| compound | system | functional | remark | reaction energy per added molecule (from 0 to 0.6 per nm²) [eV] |
|---|---|---|---|---|
| clean c-TaN(100), distorted | inhibitor layer of aniline (bound by aniline → C6H6N* + ½ H2), 1.54 nm² of surface per supercell | r2SCAN+rVV10 | this method missed its lab check on layers' densities and losses; its electronic state is in doubt | -1.86 |